DFT results

At the rev-vdW-DF2 + harmonic transition-state theory level, O out-diffusion at the Ta(110) surface (O areal density 1.6 nm⁻², from the energetically preferred site 2.15–4.3 Å below the surface to that in the top 2.15 Å) shows a log10 of the rate constant in s⁻¹ (200 °C) of -2.6, a log10 of the rate constant in s⁻¹ (300 °C) of 0.1 and a log10 of the rate constant in s⁻¹ (400 °C) of 2.0.

According to RPBE + harmonic transition-state theory on rescaled rev-vdW-DF2 geometries and vibrations, inward diffusion of N at the Al/Ni-terminated NiAl(110) surface (1.4 N atoms/nm², from its most stable site up to 2.15 Å deep to that 2.15 to 4.3 Å deep) (remark: not checked against measurements) has a log10 of the rate constant in s⁻¹ (200 °C) of 3.1, a log10 of the rate constant in s⁻¹ (300 °C) of 4.8 and a log10 of the rate constant in s⁻¹ (400 °C) of 6.0.

At the transition-state theory on r²SCAN+rVV10 level, the reaction Si-O + H2O → Si-OH + H-O of one molecule with one Si-O bond in organosilicate glass (SiCOH) with CH3/Si = 1 (Si22C22O33H66 model) (one bond chosen for a low TS, 1.62 Å long, coordination 3 O + 1 C at the attacked Si and 2 Si at the leaving O, angle at that O 152°) (remark: not checked against measurements; the glass is a bond-switching model; may be several orders of magnitude too high; no tunnelling or back reaction) shows a log10 of the rate constant in s⁻¹ (once the molecule is beside the bond, 25 °C) of -7.7 and a log10 of the rate per bond in s⁻¹ (in equilibrium with the gas at 1 bar, 25 °C) of -11.6.

According to RPBE + harmonic transition-state theory on rescaled rev-vdW-DF2 geometries and vibrations, O diffusion into the Ir(111) surface (O overlayer of areal density 10.3 nm⁻² (6 atoms per cell), most weakly held atom penetrating from its optimal site on the surface to its optimal site no more than 2.15 Å beneath it, remainder left adsorbed) (remark: not checked against measurements; the saddle leads to a state with a displaced host atom) has a log10 of the rate constant in s⁻¹ (200 °C) of -10.8, a log10 of the rate constant in s⁻¹ (300 °C) of -6.6 and a log10 of the rate constant in s⁻¹ (400 °C) of -3.7.